DFT results

- LiH5C3O4 (P21/c, no. 14): r2SCAN+rVV10 heat of formation -0.93 eV per atom
- InMo3Se3 (P63/m): r2SCANh D_calc 6.67 g cm⁻³, energy relative to competing phases -13 meV atom⁻¹
- BaTm2Te4 (Pnma, no. 62): DFT (r2SCAN) D_calc 6.70 g cm⁻³, energy relative to competing phases -34 meV atom⁻¹
- TeSe2O6 (P21/c, no. 14): r2SCAN+rVV10 calculated Eg 2.07 eV